## C22H26CdCl2N6O12 (space group P-1, triclinic)
r²SCAN+rVV10 results
field gradient Vzz (Cd): -9.13 ×10²¹ V/m²
field gradient's asymmetry (Cd): 0.67
field gradient Vzz (Cl): 0.47 ×10²¹ V/m²
field gradient's asymmetry (Cl): 0.20
quadrupole coupling size (Cl): 0.938 MHz
highest NQR line (Cl): 0.472 MHz

## Y5Tc2O12 (space group C2/m)
r2SCAN meta-GGA results
formation energy: -3.18 eV per atom

## Rh5IrPd2 intermetallic (space group I4/mmm, tetragonal)
r2SCAN meta-GGA results
colour CIELAB (L*): 92
colour CIELAB (a*): -1
colour CIELAB (b*): 3
colour CIELAB (C*): 3

## Nb5Ru6Pd intermetallic (space group Immm, orthorhombic)
r2SCAN meta-GGA results
nearest neighbours (Nb–Ru): 2.63 Å
nearest neighbours (Nb–Pd): 2.83 Å